Computed values

## amorphous quaternary In-Ga-Zn-O oxide, In:Ga:Zn = 1:1:4 by atom count
r²SCAN results
remark: a learned potential made the glass
share of Ga atoms with coordination number 4: 90 %
share of Ga atoms with coordination number 5: 10 %

## amorphous quaternary In-Ga-Zn-O oxide, In:Ga:Zn = 1:4:1 by atom count
r²SCAN results
remark: a learned potential made the glass
share of Ga atoms with coordination number 4: 62 %
share of Ga atoms with coordination number 5: 33 %
share of Ga atoms with coordination number 6: 5 %

## amorphous In-Ga oxide (In:Ga = 2:1)
r²SCAN results
remark: a learned potential made the glass
share of Ga atoms with coordination number 4: 46 %
share of Ga atoms with coordination number 5: 48 %
share of Ga atoms with coordination number 6: 6 %